First-principles data

## rhombohedral Ni2CuAl5 in R3m, (11-20) surface plane, 4.2 Å thin film
MACE-MPA-0 (machine-learned potential) results
surface energy: 1.25 J/m²

## tetragonal ordered ScIn0.8Ga0.2 in P4/mmm, (101) surface plane, 9.4 Å thin film
GGA-PBEsol results
surface energy: 1.45 J/m²